r²SCAN gives the hexagonal CaAs2O6(10-13) surface (space group P63/mcm) a surface energy σ of 0.9 J m⁻².
r2SCAN+rVV10 predicts that the tetragonal Ba4PdAs2(211) surface (space group I-42d) (remark: perhaps lowered by a distortion) has a surface energy σ of 0.7 J m⁻².
r²SCAN gives the cubic K4HgGa12Sb4P6(211) surface (space group I-43m) (remark: may be polar) a surface energy σ of 0.6 J m⁻².
r²SCAN gives the (110) surface of Ni2ZrAl (space group Fm-3m) (no spin) a surface energy σ of 1.8 J m⁻².
r²SCAN predicts that the NbO-type WN(100) surface has a surface energy σ of 2.2 J m⁻².
r²SCAN predicts that a (20-21) slab of kotulskite (PdTe) (space group P63/mmc) has a surface energy σ of 0.5 J m⁻².
r²SCAN predicts that the (010) surface of LaTiO2N (space group Ima2) has a surface energy σ of 1.3 J m⁻².
r²SCAN predicts that the cubic TaO(100) surface (space group Pm-3m) has a surface energy σ of 1.8 J m⁻².
r2SCAN+rVV10 predicts that the (01-12) surface of NaLiSn2Br3Cl3 (space group R3) (another cut) has a surface energy σ of 0.3 J m⁻².
r²SCAN gives the (110) surface of TaNb6Al (space group I4/mmm) a surface energy σ of 2.3 J m⁻².
r²SCAN predicts that the triclinic Ga3OCl5(001) surface (space group P-1) has a surface energy σ of 0.0 J m⁻².
r²SCAN gives the cubic Ni3GaB(210) surface (space group Pm-3m) (without spin polarization) (remark: perhaps lowered by a distortion) a surface energy σ of 1.6 J m⁻².
r2SCAN+U predicts that the monoclinic RbNi2CoO6(001) surface (space group C2/m) (without spin polarization) has a surface energy σ of 0.4 J m⁻².
r²SCAN predicts that the orthorhombic Sr2CaTi3Pd6Sb6(131) surface (space group Fdd2) (remark: may be polar) has a surface energy σ of 1.0 J m⁻².
r²SCAN gives the tetragonal Zr2N(210) surface (space group P42/mnm) a surface energy σ of 2.0 J m⁻².
r²SCAN predicts that the (20-21) surface of DyTaN2 (space group P63/mmc) has a surface energy σ of 2.2 J m⁻².